Computed values

the aqueous cleavage of the Si-H bond of SiH(GeH3)2-H (a cluster model of SiGe) by F⁻, 3 further explicit waters, etchant at 1 mol/L, associative path by ωB97M-V/SMD//B3LYP-D4 (remark: this method missed its lab check; the change with temperature is unreliable) => ΔG‡ at 80 °C (maximum rise in G from the reactants or any prior minimum) 132.7 kJ/mol, common logarithm of the transition-state theory (TST) rate per bond per second in 1 molar etchant at 80 °C -6.8
gas-phase reaction TaCl2(OH)3 → TaCl2(OH)2 + OH by a collision-limit estimate on ωB97M-V//PBE0-D3(BJ) (remark: not checked against measurements) => upper limit of log10 k∞ (k∞ in s⁻¹) at 200 °C -31.2, upper limit of log10 k∞ (k∞ in s⁻¹) at 300 °C -22.6, upper limit of log10 k∞ (k∞ in s⁻¹) at 400 °C -16.6
the gas-phase dissociative electron attachment e⁻ + ZrCl4(C2H4) → ZrCl4⁻ + C2H4 by B2GP-PLYP-D3(BJ)//ωB97X-D3(BJ) (remark: not checked against measurements) => 0 K thermochemical limit for the reaction -1.28 eV
electron-impact cracking of ZrCl3I gas to ZrCl3⁺ + I + 2e⁻ by PBE0-D3(BJ)//ωB97X-D3(BJ) (remark: not checked against measurements) => 0 K thermochemical limit for the reaction 11.22 eV
monoclinic (P21/c) HfO2 with Al on 6.25% and Si on 3.12% of cation sites and compensating vacancies on 1.56% of O sites, no applied stress, one SQS realization with cell contents Hf29Al2SiO63 by HSE06 on r2SCAN+rVV10 geometries (remark: not checked against measurements) => calculated energy gap (counting any defect levels) 5.70 eV
amorphous InGaZnO4 (cooled at 3 K/ps), O atom (bonded to 1 In and 2 Ga; 2.77 Å from the defect) at interstitial H (charge -1; as a hydroxyl; nearest metals Ga at 2.3 Å, Ga at 2.5 Å, In at 2.7 Å, In at 2.9 Å and Ga at 2.9 Å) by HSE06 on r2SCAN geometries (remark: such values missed their lab check; a learned potential made the glass; it may ionize in a larger cell; metals trap two of the electrons, and in HSE06 such forms are almost never as stable as charge +1; includes a lasting rearrangement of the glass) => ¹⁷O C_Q 5.92 MHz
aqueous cleavage of the Si-N bond of Si(NH2)2F-NHSiH3 (a cluster model of silicon nitride) by water (helped by NH4⁺), 3 additional explicit water molecules, 1 M etchant, associative mechanism by LC-ωPBE-D3(BJ)/SMD//B3LYP-D4 (remark: this method missed its lab check; the change with temperature is unreliable; ωB97M-V's Si-N barriers are far below those from measured etch rates) => common logarithm of the transition-state theory (TST) rate per bond per second in 1 molar etchant at 80 °C 4.2
clean C54-TiSi2(001) slab by r2SCAN ΔSCF on r2SCAN+rVV10 geometries (remark: its lab check passed, but had no case like this; the thin slab distorts; the surface is metastable, as it has a lower form; its calibration, in a metal, may not carry over) => BE(Ti 2p3/2, bulk interior) rel. to EF, calibrated to one expt. line 453.35 eV
first intermediate in the aqueous cleavage of the Zr-N bond of ZrF3-NHZr(OH)3 (a cluster model of the oxidised surface of a nitride of Zr) by HF2⁻, 3 further explicit waters, etchant at 1 mol/L, a path on which the metal first binds the new group; at this point: with the bond whole and a new group other than water on the metal by ωB97M-V/SMD//B3LYP-D4 => Zr-N WBO (bond to leaving group) 0.40, IAO-derived charge of the zirconium center 1.84 e, IAO partial charge of the leaving nitrogen atom -0.98 e, new-bond Zr–O Wiberg index 0.62
bare Al(110) following fluorine adsorption, 26.7 × 10¹⁴ cm⁻² F added, surface area of 0.90 nm² per cell by r2SCAN+rVV10 (remark: a rebuilt layer, which a real surface needn't reach; this method missed its lab check on level shifts) => work function Φ 3.25 eV, Φ(modified) − Φ(unmodified) -0.93 eV
amorphous In-Ga-Zn-O (In:Ga:Zn = 1:4:1), Ga atom (neighbours O at 1.91, 1.92, 1.94, 1.99, 2.11 and 2.26 Å; nearest metal Ga at 3.08 Å; 4.85 Å from the defect) at an O vacancy (charge +1; the missing O was bonded to 1 In, 2 Ga and 1 Zn; nearest metals Ga at 1.7 Å, Zn at 2.0 Å, Ga at 2.3 Å, In at 2.4 Å and Ga at 3.5 Å) by LAK on r2SCAN geometries (remark: a learned potential made the glass; this form is never the stable one in HSE06) => integrated s spin density within the atom's PAW sphere 0.002 electrons, p-orbital spin population in the atom's PAW sphere 0.001 electrons, d component of the site-projected spin magnetisation (PAW sphere) 0.001 electrons
gaseous Mg(OAc)2, name: bis(acetato)magnesium by binary-encounter-Bethe (BEB) theory on Hartree-Fock orbitals with an ωB97M-V threshold (remark: not checked against measurements) => electron-impact TICS at 12 eV 0.0662 Å², electron-impact TICS at 15 eV 0.750 Å², electron-impact TICS at 20 eV 3.38 Å², electron-impact TICS at 30 eV 8.34 Å², electron-impact TICS at 50 eV 13.2 Å², electron-impact TICS at 70 eV 14.8 Å²
amorphous In-Ga-Zn-O (In:Ga:Zn = 1:1:2), O atom (bonded to 1 In and 3 Zn at 1.96 to 2.23 Å), quenched, defect-free, sample ID 1 by LAK on r2SCAN geometries (remark: such values missed their lab check; a learned potential made the glass) => ¹⁷O C_Q -2.41 MHz
acid hydrolysis of the B-O bond in B(OH)2-OSi(OH)3 (a borosilicate glass cluster model) with H3O⁺ in aqueous solution, 3 additional explicit water molecules, 1 M etchant, associative mechanism by DLPNO-CCSD(T)/CBS//B3LYP-D4 plus ωB97M-V/SMD solvation (remark: this method missed its lab check; the change with temperature is unreliable; probably too high, as the hydronium must stay beside the bond) => common logarithm of the transition-state theory (TST) rate per bond per second in 1 molar etchant at 80 °C -1.2, common logarithm of the transition-state theory (TST) rate per bond per second in 1 molar etchant at 160 °C -0.5
a single Ru adatom on one layer of pseudomorphic Pd on Cu(100) by transition-state theory on r2SCAN+rVV10 (remark: not checked against measurements; the adatom is metastable, as it's lower once it enters or rearranges the surface; the adatom is partly embedded, or the surface buckles under it; probably depends on the cell's size; the added element's arrangement is assumed; the prefactor is assumed, and may be tenfold off) => surface exchange rate per path for the adatom at 25 °C 1.0 s⁻¹, surface exchange rate per path for the adatom at 100 °C 340 s⁻¹, surface exchange rate per path for the adatom at 250 °C 250000 s⁻¹, surface exchange rate per path for the adatom at 400 °C 9.9e+06 s⁻¹
the gas-phase reaction AlH2(CH3) → Al(CH3) + H2 by transition-state theory on ωB97M-V//PBE0-D3(BJ) with Lindemann falloff (remark: this method missed its lab check on main-group rates) => log10 k (s⁻¹) at 300 °C in 100 Pa N2 -13.3